Computed values

Within r2SCAN+rVV10, a-Ga–Ge–Te (9 at.% Ga, 7 at.% Ge and 84 at.% Te) (remark: a learned potential made the glass) is found to have a material density of 5.563 g cm⁻³, a Young modulus of 20.3 GPa, a mean coordination number (MCN) of 2.56, a mean nearest-neighbour bond distance of 2.745 Å and a formation energy E_f of 0.0122 eV atom⁻¹.
a-Ge–Sb–S (11 at.% Ge, 11 at.% Sb and 78 at.% S) was studied in r2SCAN+rVV10 (remark: a learned potential made the glass), where its material density equals 2.777 g cm⁻³, its Young modulus equals 11.9 GPa, its mean coordination number (MCN) equals 2.35, its mean nearest-neighbour bond distance equals 2.252 Å and its formation energy E_f equals -0.102 eV atom⁻¹.